Co (P63/mmc, #194), under a constant hydrostatic pressure of 4 GPa, in tension along [0001], other stresses relaxed, stress and strain counted from the hydrostatic state by RPBE (remark: past the first instability in PBEsol) → true axial stress σt under 12.5% tensile strain 29.2 GPa, true axial stress σt under 15% tensile strain 31.9 GPa, true axial stress σt under 17.5% tensile strain 33.8 GPa, true axial stress σt under 20% tensile strain 35.0 GPa, true axial stress σt under 22.5% tensile strain 35.8 GPa, true axial stress σt under 25% tensile strain 36.1 GPa
Ru (P63/mmc, #194), ordered substitutional alloy with Te occupying 1/16 of the Ru sites, neutral Ru15Te cell of symmetry P-6m2, in tension along [0001], other stresses relaxed by DFT (r2SCAN) (remark: run without spin, though a magnetic state lies lower at the highest stress) → true axial stress σt under 11.2% tensile strain 33.4 GPa, true axial stress σt under 12.5% tensile strain 32.4 GPa, true axial stress σt under 15% tensile strain 30.3 GPa